1. Os₂P₂NI (space group Pc, monoclinic): DFT-LDA formation energy 0.20 eV per atom
2. MgFeO₂ (space group Pmmm, orthorhombic): DFT (PBE) formation energy -1.77 eV per atom
3. CuCoSeTe, nanosheet: revPBE (remark: doubtful: it includes the strain energy of another functional's geometry) formation energy -0.06 eV per atom
4. Ba₂Pd₄PSi₃ (space group P4mm, tetragonal): PET-OMat-S (machine-learned potential) formation energy -0.67 eV per atom
5. In₂GaAl₃P₆ (space group Cm, monoclinic): DFT (PBE) (remark: doubtful: it includes the strain energy of another functional's geometry) formation energy -0.44 eV per atom
6. AuAlPCl (space group R3m, rhombohedral): r2SCAN+D3(BJ) (remark: doubtful: it includes the strain energy of another functional's geometry) formation energy -0.33 eV per atom
7. Ta3Zr5Si8 (space group Pmm2): PET-OMat-S (machine-learned potential) formation energy -0.42 eV per atom
8. CaCdZnO₃ (space group P3m1, trigonal): SevenNet-l3i5 (machine-learned potential) formation energy -1.70 eV per atom